Task: estimate the r2SCAN+rVV10 result for a free-standing (110)-oriented film of polar orthorhombic HfO2 (Pmn21, 5 cation layers thick) (indexed on a 3.4 × 5.1 × 3.8 Å cell, at -3% biaxial strain, bare) (remark: not checked against measurements).
Answer: surface energy (mean of both faces, relative to the equally strained crystal) 1.46 J/m², total energy referenced to the zero-strain bulk monoclinic phase (space group P21/c) 572.1 meV per cation, total energy of the uncleaved crystal at matching strain relative to that of undeformed monoclinic bulk (space group P21/c) 172.6 meV per cation and absolute vacuum-level difference between the two surfaces 0.00 eV

Q: What does r2SCAN+rVV10 give for a free-standing (110) slab of tetragonal (P42/nmc) ZrO2 with 4 cation layers (indexed on a 3.6 × 3.6 × 5.2 Å cell, in-plane lattice relaxed, with areas as cut, bare, held to its symmetry) (remark: not checked against measurements; keeps its phase only while its symmetry is held)?
A: The surface energy (mean of both faces) is 2.27 J/m², the relative energy ΔE referenced to monoclinic P21/c bulk is 998.3 meV per cation and the absolute vacuum-level difference between the two surfaces is 0.00 eV.